Computed values

Task: estimate the r²SCAN+rVV10 with PBEsol's Born charges and ε∞ result for a rutile (001) TiO2/HfO2 SL (3 and 3 cation planes in turn, stress-free, space group Pm, the ideal rutile cell's axes a ≤ b, single domain at 0 K and fixed strain) (remark: this method missed its lab check; functionals give different space groups; the cell is polar, so this may be a frozen ferroelectric's response; undoped rutile TiO2 comes out much too soft).
Answer: k value normal to the layers between fields of ±1 MV/cm 62.4, out-of-plane polarisation induced by a field of 1 MV/cm 5.44 μC/cm² and energy stored per unit volume at 1 MV/cm along the layer normal 2.69 J/cm³

Q: What does DFT-LDA give for perovskite BaZrO3 ((001) film at -3% biaxial strain, space group I4/mcm, pseudocubic axes a ≤ b, single domain at 0 K and fixed strain) (remark: not checked against measurements)?
A: The effective dielectric constant perpendicular to the film plane over a ±1 MV/cm field range is 64.1, the change in out-of-plane polarization from 0 to 1 MV/cm is 5.58 μC/cm² and the energy stored per unit volume at a through-thickness field of 1 MV/cm is 2.68 J/cm³.

Task: estimate the r²SCAN+rVV10 with PBEsol's Born charges and ε∞ result for perovskite CaTiO3 with 1 Sc_Ti and 1 Nb_Ti substitutions in 8 formula units (lowest arrangement found, stress-free, space group P1, pseudocubic axes a ≤ b ≤ c, single domain at 0 K and fixed strain) (remark: this method missed its lab check; the cell is polar, so this may be a frozen ferroelectric's response; r2SCAN+rVV10 overestimates undoped CaTiO3's permittivity).
Answer: effective dielectric constant along the a axis over a ±1 MV/cm field range 149, induced polarization along the a axis at 1 MV/cm for the stiffer field polarity 11.83 μC/cm², capacitive energy density at an a-axis electric field of 1 MV/cm with the stiffer polarity 3.52 J/cm³, a-axis polarisation induced by a field of 1 MV/cm in the more polarisable sense 14.43 μC/cm² and energy storage density at 1 MV/cm along the a axis, in the softer sense 4.95 J/cm³

Task: estimate the DFT (PBEsol) result for the Ruddlesden–Popper (RP) compound Sr5Ti4O13 ((001) film at -2% biaxial strain, space group Ccce, the ideal Ruddlesden-Popper cell's axes a ≤ b, single domain at 0 K and fixed strain) (remark: the same calculation in r2SCAN+rVV10 missed its lab check).
Answer: effective dielectric constant perpendicular to the film plane over a ±1 MV/cm field range 76.9, change in out-of-plane polarization from 0 to 1 MV/cm 6.72 μC/cm² and energy stored per unit volume at a through-thickness field of 1 MV/cm 3.30 J/cm³

Task: estimate the DFT (PBEsol) result for rutile TiO2 with 1 Mg for Ti and 1 O vacancy in 8 formula units (lowest arrangement found, (001) film at -2% biaxial strain, space group Cm, the ideal rutile cell's axes a ≤ b, single domain at 0 K and fixed strain) (remark: the same calculation in r2SCAN+rVV10 missed its lab check; the cell is polar, so this may be a frozen ferroelectric's response; undoped rutile TiO2 comes out much too soft).
Answer: effective dielectric constant perpendicular to the film plane over a ±1 MV/cm field range 99.4, out-of-plane induced polarization at 1 MV/cm (stiffer sense) 8.12 μC/cm² and volumetric energy storage density (ESD) at 1 MV/cm across the film thickness in the stiffer bias polarity 3.84 J/cm³

Q: What does DFT-LDA give for anatase TiO2 with 1 V for Ti and 1 N for O in 8 formula units (lowest arrangement found, stress-free, space group Cm, the ideal anatase cell's axes a ≤ b, single domain at 0 K and fixed strain) (remark: the same calculation in r2SCAN+rVV10 missed its lab check)?
A: The ΔD/(ε0 ΔE) along b between E = ±1 MV/cm is 48.4, the electric-field-induced polarisation at 1 MV/cm along the stiffer of +b and −b is 4.14 μC/cm², the energy-storage density W at E = 1 MV/cm (E ∥ b, stiffer polarity) is 2.05 J/cm³, the induced polarisation along the b axis at 1 MV/cm (softer polarity) is 4.25 μC/cm² and the volumetric capacitive energy density at 1 MV cm⁻¹ along b, for the field sign giving the larger induced polarization is 2.12 J/cm³.

Task: estimate the r²SCAN+rVV10 with PBEsol's Born charges and ε∞ result for the perovskite polymorph of LaScO3 ((110) film at -2% biaxial strain, space group Pnma, pseudocubic axes a ≤ b, single domain at 0 K and fixed strain) (remark: not checked against measurements).
Answer: effective dielectric constant perpendicular to the film plane over a ±1 MV/cm field range 27.3, change in out-of-plane polarization from 0 to 1 MV/cm 2.33 μC/cm² and energy stored per unit volume at a through-thickness field of 1 MV/cm 1.16 J/cm³

Task: estimate the DFT-LDA result for a rutile cell of 8 TiO2 formula units with 2 Ti replaced with In and 2 Li inserted interstitially (lowest arrangement found, stress-free, space group C2, the ideal rutile cell's axes a ≤ b, single domain at 0 K and fixed strain) (remark: the same calculation in r2SCAN+rVV10 missed its lab check; the cell is polar, so this may be a frozen ferroelectric's response; undoped rutile TiO2 comes out much too soft).
Answer: effective k value along c over ±1 MV/cm 71.9, change in c-axis polarization on applying 1 MV/cm along c with the stiffer polarity 6.14 μC/cm², U_stored (1 MV/cm, E ∥ c, stiffer polarity) 3.04 J/cm³, P_ind (1 MV/cm, c axis, softer polarity) 6.41 μC/cm² and c-axis energy storage density (ESD) at 1 MV/cm for the softer polarity 3.22 J/cm³

Q: What does DFT-LDA give for Zr-doped Sr2TiO4 (Ruddlesden-Popper phase, 1 Ti replaced per 4 formula units) (stress-free, space group P4/m, the ideal Ruddlesden-Popper cell's axes a ≤ b, single domain at 0 K and fixed strain) (remark: the same calculation in r2SCAN+rVV10 missed its lab check)?
A: The ΔD/(ε0 ΔE) along b between E = ±1 MV/cm is 73.7, the change in polarization along b on applying 1 MV/cm is 6.44 μC/cm² and the charged energy density for a b-axis field of 1 MV/cm is 3.07 J/cm³.

Task: estimate the DFT (PBEsol) result for the perovskite polymorph of CaHfO3 ((001) film at -2% biaxial strain, space group P21/m, pseudocubic axes a ≤ b, single domain at 0 K and fixed strain) (remark: not checked against measurements).
Answer: effective dielectric constant perpendicular to the film plane over a ±1 MV/cm field range 30.1, change in out-of-plane polarization from 0 to 1 MV/cm 2.58 μC/cm² and energy stored per unit volume at a through-thickness field of 1 MV/cm 1.29 J/cm³

Task: estimate the DFT (PBEsol) result for perovskite SrTiO3 with 2 La for Sr and 2 Ga for Ti in 8 formula units (one quasi-random cell, stress-free, space group Cm, pseudocubic axes a ≤ b ≤ c, single domain at 0 K and fixed strain) (remark: the same calculation in r2SCAN+rVV10 missed its lab check; functionals disagree on whether it's polar; seems to include a switch that may be irreversible; the cell is polar, so this may be a frozen ferroelectric's response; omits the quantum motion that keeps real SrTiO3 non-polar).
Answer: effective dielectric constant along the a axis over a ±1 MV/cm field range 160, induced polarization along the a axis at 1 MV/cm for the stiffer field polarity 10.84 μC/cm², capacitive energy density at an a-axis electric field of 1 MV/cm with the stiffer polarity 4.29 J/cm³, a-axis polarisation induced by a field of 1 MV/cm in the more polarisable sense 17.27 μC/cm² and energy storage density at 1 MV/cm along the a axis, in the softer sense 4.13 J/cm³

Task: estimate the DFT (PBEsol) result for rutile TiO2 with 1 W for Ti and 2 N for O in 8 formula units (lowest arrangement found, stress-free, space group Cm, the ideal rutile cell's axes a ≤ b, single domain at 0 K and fixed strain) (remark: the same calculation in r2SCAN+rVV10 missed its lab check; the cell is polar, so this may be a frozen ferroelectric's response; undoped rutile TiO2 comes out much too soft).
Answer: effective k value along c over ±1 MV/cm 229, change in c-axis polarization on applying 1 MV/cm along c with the stiffer polarity 17.03 μC/cm², U_stored (1 MV/cm, E ∥ c, stiffer polarity) 6.57 J/cm³, P_ind (1 MV/cm, c axis, softer polarity) 23.30 μC/cm² and c-axis energy storage density (ESD) at 1 MV/cm for the softer polarity 11.89 J/cm³

Q: What does DFT (PBEsol) give for Ruddlesden-Popper Ca2ZrO4 ((001) film at -2% biaxial strain, space group Pbca, the ideal Ruddlesden-Popper cell's axes a ≤ b, single domain at 0 K and fixed strain) (remark: not checked against measurements)?
A: The effective dielectric constant perpendicular to the film plane over a ±1 MV/cm field range is 16.7, the change in out-of-plane polarization from 0 to 1 MV/cm is 1.39 μC/cm² and the energy stored per unit volume at a through-thickness field of 1 MV/cm is 0.69 J/cm³.

Q: What does r²SCAN+rVV10 with PBEsol's Born charges and ε∞ give for perovskite-phase SrTiO3 with La occupying 1 of the Sr sites and Al occupying 1 of the Ti sites in 4 formula units (lowest arrangement found, (001) film clamped to the lattice of LaNiO3, space group P2, pseudocubic axes a ≤ b, single domain at 0 K and fixed strain) (remark: this method missed its lab check; for one orientation of the dopants; omits the quantum motion that keeps real SrTiO3 non-polar)?
A: The effective dielectric constant perpendicular to the film plane over a ±1 MV/cm field range is 72.1, the out-of-plane induced polarization at 1 MV/cm (stiffer sense) is 6.25 μC/cm² and the volumetric energy storage density (ESD) at 1 MV/cm across the film thickness in the stiffer bias polarity is 3.00 J/cm³.

Task: estimate the DFT (PBEsol) result for Sc-doped rutile TiO2 with 4 Sc replacing Ti and 2 O vacancies per 8 formula units (lowest arrangement found, stress-free, space group P1, the ideal rutile cell's axes a ≤ b, single domain at 0 K and fixed strain) (remark: the same calculation in r2SCAN+rVV10 missed its lab check; the rutile cell is probably only metastable; undoped rutile TiO2 comes out much too soft).
Answer: effective dielectric constant along the a axis over a ±1 MV/cm field range 27.2, induced polarization along the a axis at 1 MV/cm for the stiffer field polarity 2.31 μC/cm², capacitive energy density at an a-axis electric field of 1 MV/cm with the stiffer polarity 1.15 J/cm³, a-axis polarisation induced by a field of 1 MV/cm in the more polarisable sense 2.33 μC/cm² and energy storage density at 1 MV/cm along the a axis, in the softer sense 1.17 J/cm³

Task: estimate the DFT-LDA result for anatase TiO2:Ba,Ta (1 Ba and 2 Ta at Ti sites, 16-formula-unit cell) (lowest arrangement found, stress-free, space group P1, the ideal anatase cell's axes a ≤ b, single domain at 0 K and fixed strain) (remark: the same calculation in r2SCAN+rVV10 missed its lab check; the cell is polar, so this may be a frozen ferroelectric's response).
Answer: ΔD/(ε0 ΔE) along b between E = ±1 MV/cm 41.2, electric-field-induced polarisation at 1 MV/cm along the stiffer of +b and −b 3.54 μC/cm², energy-storage density W at E = 1 MV/cm (E ∥ b, stiffer polarity) 1.76 J/cm³, induced polarisation along the b axis at 1 MV/cm (softer polarity) 3.58 μC/cm² and volumetric capacitive energy density at 1 MV cm⁻¹ along b, for the field sign giving the larger induced polarization 1.79 J/cm³